Computed values

Q: What does DFT-HSE06 give for MnTe2O5 in P42/nbc?
A: The calculated lowest direct bandgap is 3.22 eV and the calculated energy gap including spin-orbit interaction is 3.15 eV.